DFT results

Task: estimate the WC result for the L11 PtAg (10-10) surface (R-3m, rhombohedral) (6.5 Å slab).
Answer: density of states N(E) averaged over approximately E<sub>F</sub> ± 0.2 eV 0.623 states/eV per atom

Task: estimate the revPBE result for NiAg (P-6m2, hexagonal) (remark: doubtful).
Answer: density of states N(E) averaged over approximately E<sub>F</sub> ± 0.2 eV 1.088 states/eV per atom and degree of spin polarisation around E<sub>F</sub> -60.62 %

Task: estimate the GGA-PBEsol result for a (001) film of Fe3Ni2 (about 13 Å thick ({100} on the underlying tetragonal axes), with Pd for the outermost Ni).
Answer: density of states N(E) averaged over approximately E<sub>F</sub> ± 0.2 eV 0.802 states/eV per atom, degree of spin polarisation around E<sub>F</sub> -52.82 % and largest on-site spin moment 2.803 μB

Task: estimate the LDA result for the (10-10) surface of VTaC2 (R-3m) (4.4 Å film).
Answer: density of states N(E) averaged over approximately E<sub>F</sub> ± 0.2 eV 0.614 states/eV per atom